Calculated properties

With DFT-PBEsol, we obtain for FePd4Au (space group Pmmm) (spins parallel) a magnetic moment of 0.71 μB/atom.